Be2SiCN4 in I-4, #82; RPA@r2SCAN; energy of mixing from BeCN2 and BeSiN2 in the I-42d structure: 80.98 meV/atom